{"formula": "a-InGaZnO4 (low density, 4.75 g/cc)", "case": "O atom (bonded to 2 In and 2 Zn; 2.98 Å from the defect) at an O vacancy (charge 0; the missing O was bonded to 2 In, 1 Ga and 1 Zn; nearest metals Ga at 2.0 Å, Zn at 2.5 Å, In at 2.6 Å, In at 2.9 Å and Zn at 3.3 Å)", "xc": "HSE06 on r2SCAN geometries", "remark": "such values missed their lab check; a learned potential made the glass; the sign means little, as η is near 1", "C_Q (e²qQ/h) of ¹⁷O [MHz]": -2.75}